Calculated properties

formula & symmetry & system & method & remark & result \\
\hline
orthorhombic titanium disilicide & Fddd, no. 70 & one extra S atom, having taken the site of one Si, which it pushed off, with a the shortest axis and c the longest & LAK + defect scattering theory & not checked against measurements; less reliable, as a host atom has left its site & Tr(Δρ$_{0}$)/(3c) (c → 0) 15.6 μΩ cm per at.% \\
GaAlAs$_{2}$ (space group P-4m2) in which Cd replaces 3.12% of the Ga atoms (3.4×10²⁰ cm⁻³) & - & ordered alloy, periodic array of neutral dopants, at the undoped r2SCAN lattice, no spin-orbit coupling & TASK on r²SCAN geometries & the same calculation in HSE06 missed its lab check & hole optical effective mass 0.518 mₑ; unscreened plasma energy ħω_p 0.954 eV \\
one H atom on free-standing monolayer h-BN with a six-atom hole (one ring) whose 6 rim atoms each carry one H & - & at the transition state for passing through & r²SCAN+rVV10 & a lower path may be missing; changing places with one of the sheet's atoms may be far easier; changing places with one of the sheet's atoms is probably far easier & highest harmonic wavenumber of the guest with the sheet frozen 414 1/cm; harmonic vib. freq. of the guest (2nd highest, frozen host) 354 1/cm; harmonic vibrational frequency of the guest, 3rd highest, sheet atoms fixed, negative = imaginary -282 1/cm \\
thermal Cu ALD on Cu(111) using Cu(P(CH$_{3}$)$_{3}$)Cp followed by N$_{2}$O & - & doses: 10 Pa for 2 s then 100 Pa for 10 s, with 5 s purges & a mean-field microkinetic model on rev-vdW-DF2 (worse than guessing on published processes) & this model missed its lab check; the precursor already loosens a ligand as it lands; the model has no sink for the precursor's carbon, so any that stays limits growth; saturation is unsure, as dense layers rebuild the surface; self-limited growth, with solid C favoured & net Cu atom uptake per ALD cycle at 200 °C 2.2 atoms/nm² \\
dissociation step *Hf(NH$_{2}$)Br → *HfBr + *NH$_{2}$ on the (100) facet of HfN terminated by both Hf and N & - & - & rev-vdW-DF2 & this method puts whole depositions too far uphill & reaction energy with each species adsorbed separately 1.46 eV \\
bare RuAl(110) & - & C atom (bonded to 3 H and N; C-N 1.44 Å; one of 2 alike) of intact adsorbed Ti(NMe2)4, coverage 1.00 per nm² & RPBE ΔSCF on r²SCAN+rVV10 geometries & not checked against measurements & core-level C 1s binding-energy shift (relative to C bonded to 3 H and N in gaseous Ti(NMe2)4, a mean over 8 such atoms, after adding the adsorbate-free surface's work function) -0.76 eV \\
rutile germania & - & Tc substitutional on Ge, net spin 1 μB at charge +2 and 2 μB at charge +1 & HISS & such values missed their lab check & vertical photoluminescence energy for electron capture at charge +2 3.42 eV; optical ionization energy (vertical) for hole detrapping from charge +2 1.62 eV \\
product complex of the gas-phase protolysis Ni(Me-amd)2 + HI → Ni(Me-amd)I + HMe-amd & - & singlet; HMe-amd: N,N'-dimethylacetamidine, Me-amd: N,N'-dimethylacetamidinate & ωB97M-V//ωB97X-D3(BJ) & not checked against measurements & H(298 K) − ΣH(free reactants, 298 K) -160.4 kJ mol⁻¹ \\
α-cristobalite SiO$_{2}$(101) slab bearing 4.9 single silanols (≡Si-OH) per square nanometer of surface & - & band of the O-H stretch of weakly hydrogen-bonded OH bonded to Si (mixed with the O-H stretch of weakly hydrogen-bonded OH bonded to Hf and Si; one mode per cell) at the reacting site after the step O-HfBr3* + H → O-HfBr2* + HBr (earlier: HfBr4 binds at O-H and loses Br as HBr), 1.6 nm² cell & rev-vdW-DF2 & such values missed their lab check in r2SCAN+rVV10; the product may have lower forms & harmonic vibrational wavenumber ν̃ 3429 1/cm \\
one Cd atom on free-standing monolayer 1H-WSe2 with two neighbouring Se vacancies in the upper face & - & where it lands from above & r²SCAN+rVV10 & this method missed its lab check & height relative to the layer mid-plane (negative below) 2.00 Å \\
reaction CoCp(CO)2* → Co(CO)2* + (Cp)* on Co/Si-terminated CoSi(100) precovered with 14.1 Si per nm² & - & 1.56 nm² cell & harmonic transition-state theory on RPBE//rev-vdW-DF2 & the surface itself rearranges; the barrier may be too high, as the path starts above the reactants' lowest state; DFT didn't follow the whole path; may be too fast, as any rise to the separated fragments isn't counted; the reactant is unbound in this method, so this means little & log10(k$_{f}$/s⁻¹) at 200 °C 12.3; log10(k$_{f}$/s⁻¹) at 300 °C 12.5; log10(k$_{f}$/s⁻¹) at 400 °C 12.7 \\
the gas-phase protolysis Ni(CH2CHCH2)Cp + H2O2 → Ni(OOH)Cp + CH3CHCH2 & - & - & transition-state theory with Eckart tunneling on PBE0-D3(BJ)//ωB97X-D3(BJ) & the same calculation in ωB97M-V missed its lab check on rates; needs a change of spin, so may be far slower; another path, which needs no crossing of spins, may set the rate & log10 of the high-pressure-limit rate constant (cm³ molecule⁻¹ s⁻¹) for the triplet pathway at 100 °C -19.8; log10 of the high-pressure-limit rate constant (cm³ molecule⁻¹ s⁻¹) for the triplet pathway at 200 °C -18.4; log10 of the high-pressure-limit rate constant (cm³ molecule⁻¹ s⁻¹) for the triplet pathway at 300 °C -17.4; log10 of the high-pressure-limit rate constant (cm³ molecule⁻¹ s⁻¹) for the triplet pathway at 400 °C -16.7 \\
bare Pd(111) & - & N atom (bonded to 2 C and Hf; one of 2 alike) of intact adsorbed Hf(NMe2)4, coverage 0.95 per nm² & PBEsol ΔSCF on r²SCAN+rVV10 geometries & not checked against measurements & N 1s core-level shift relative to N bonded to 2 C and Hf in gas-phase Hf(NMe2)4 (adsorbate-free surface's work function added) -0.08 eV \\
HfZrO4 & P21 & K on Zr's site, an ordered alloy & r2SCAN & - & nearest-neighbour K–O distance, charge state +1 2.35 Å; magnitude of the K displacement from its lattice site for defect charge +1 0.39 Å; nearest-neighbour K–O distance, charge state -2 2.30 Å; magnitude of the K displacement from its lattice site for defect charge -2 0.16 Å \\
AlSb & F-43m & Ta on Al's site, neutral, 2 unpaired electrons, 1e20 defects/cm³ & r²SCAN + T-matrix and Boltzmann transport & this method missed its lab check; leaves out scattering by the defect's spin or reorientation & κ$_{lat}$(200 K) 30.9 W m-1 K-1; κ$_{lat}$(400 K) 19.0 W m-1 K-1; κ$_{lat}$(600 K) 13.7 W m-1 K-1 \\
Ge(110), with one H on each top Ge atom & - & etch step (*Ge)(*GeH)2GeCl + H2O(g) → (*Ge)(*GeH)GeCl(OH) + *GeH2 (H2O breaking the Ge-Ge chain bond), 1.36 nm² cell & transition-state theory on HSE06-D3(BJ)//r²SCAN+rVV10 with a ωB97M-V cluster correction & r2SCAN+rVV10 missed its lab check on barriers & decadic logarithm of the barrier-crossing frequency per vacant site in s⁻¹ from the gas at 1 Torr and 25 °C -37.3; decadic logarithm of the barrier-crossing frequency per vacant site in s⁻¹ from the gas at 1 Torr and 250 °C -20.2; decadic logarithm of the barrier-crossing frequency per vacant site in s⁻¹ from the gas at 1 Torr and 600 °C -11.0; log₁₀[k(25 °C)/s⁻¹] for reaction from the adsorbed complex -31.9; log₁₀[k(250 °C)/s⁻¹] for reaction from the adsorbed complex -13.7 \\
Fe on Ga's site with added H near the interface of Si3N4 on the polar faces of GaN & - & 3.2 Å into the GaN from interface 1, the Ga face, (0001), of GaN against Si3N4 & TASK & one site in one model; shallow levels aren't counted; its depth differs with its charge & stable charge state q at E$_{F}$ = E$_{V}$ (GaN) 1 e; thermodynamically stable charge state at E$_{F}$ = E$_{CBM}$ in GaN 0.00 e \\
hexagonal lanthana & - & Sb substitutional on La, net spin 0 μB at charge +2 and 1 μB at charge +1, in a metastable form at charge +2 & HISS & one charge is never the lowest (negative U); such values missed their lab check & vertical photoluminescence energy for electron capture at charge +2 1.48 eV; optical ionization energy (vertical) for electron detrapping from charge +1 4.95 eV \\
amorphous phase of In-Ga-Zn-O with 1:4:1 cation stoichiometry & - & In atom (neighbours O at 2.10, 2.14, 2.14 and 2.18 Å; H at 1.90 Å; nearest metal Ga at 3.20 Å; 1.9 Å from the defect) at interstitial H (charge -1; as H on metal; nearest metals In at 1.9 Å, In at 2.1 Å, Ga at 2.8 Å, In at 3.0 Å and Ga at 3.0 Å) & HSE06 ΔSCF on r²SCAN geometries & not checked against measurements; a learned potential made the glass; usually not the lowest form at this charge; without the cell's charged background, about 0.2 eV higher per unit of positive charge & In 3d core-level binding energy shift relative to the In average in the defect-free film 0.17 eV \\
amorphous In-Zn oxide (In:Zn = 2:1) & - & In atom (bonded to 6 O; 3.18 Å from the defect) at an O vacancy holding two H (charge 0; as two H on metals; the missing O was bonded to 4 In; nearest metals In at 1.9 Å, In at 2.1 Å, In at 2.4 Å, In at 2.6 Å and In at 3.4 Å) & r2SCAN & such values missed their lab check, which had only other elements; a learned potential made the glass & indium-115 quadrupolar coupling C_Q -142 MHz; η$_{Q}$ 0.27 \\
amorphous In-Zn oxide (In:Zn = 5:1) & - & O atom (neighbours In at 2.10 Å (which has 5 O), In at 2.14 Å (5 O), In at 2.19 Å (5 O); 3.18 Å from the defect) at an O vacancy (charge +2; the missing O was bonded to 3 In; nearest metals In at 2.3 Å, In at 2.5 Å, In at 3.2 Å, In at 3.6 Å and In at 3.7 Å) & r²SCAN with half a core hole & such values missed their lab check; a learned potential made the glass; includes a lasting rearrangement of the glass & O K-edge absorption onset shift relative to the same atom without the defect -0.63 eV; shift of the intensity-weighted mean energy of the O K-edge absorption vs. the same atom with the defect absent 0.38 eV \\
H_i near the a-La$_{2}$O$_{3}$/a-HfO$_{2}$ interface & - & 0.7 Å into the amorphous La2O3 from interface 1, bonded to 1 O at charge +1, bonded to 1 Hf + 2 La at charge -1 & HSE06 & one site in one model; a metastable level; its depth differs with its charge; this method missed its lab check & +1/0 trap level above the valence band edge of amorphous La$_{2}$O$_{3}$ 4.65 eV; trap depth below the conduction band of amorphous La$_{2}$O$_{3}$, +1/0 transition 0.07 eV; +1/0 trap level above the valence band edge of amorphous HfO$_{2}$ 5.34 eV; trap depth below the conduction band of amorphous HfO$_{2}$, +1/0 transition 0.22 eV \\
vacancy-compensated Lu-doped Pca2₁ ZrO$_{2}$, Lu on 6.25% of cation sites and vacancies on 1.56% of O sites & - & clamped to the polar phase's (001) plane at -2% biaxial strain, in its own lowest orientation, one quasi-random Zr30Lu2O63 cell & r²SCAN+rVV10 & - & cell volume per cation 34.02 Å3; mean in-plane stress (tensile positive) -1.2 GPa \\
homogeneous gas reaction SnCl$_{4}$ + SiCl$_{3}$ → SnCl$_{3}$ + SiCl$_{4}$ (abstraction route) & - & - & ωB97X-D3(BJ) & - & bond length r(Sn–Cl) (reactant 1, reacting bond) 2.28 Å; Sn-Cl Mayer BO (reacting bond, reactant 1) 1.04; Hirshfeld stockholder charge of the first reactant's tin atom 0.56 e \\